Simulation summary

[GFN1-xTB (tight binding)] aluminum indium gallium arsenide AlInGaAs3 [Cc, monoclinic]: shear modulus (Hill average) = 22.03 GPa, Young's modulus (Hill average) = 58.14 GPa, highest zone-centre vibration of the computed cell = 377.9 cm⁻¹, Poisson's ratio (Hill average) = 0.320, Vickers hardness (empirical estimate) = 3.326 GPa, longitudinal speed of sound in a polycrystal = 4.023 km/s
[optB86b-vdW] calcium cadmium antimonide CaCd2Sb2 [P-3m1, trigonal], (10-11) surface plane, d_slab = 14.2 Å: electron affinity = 4.06 eV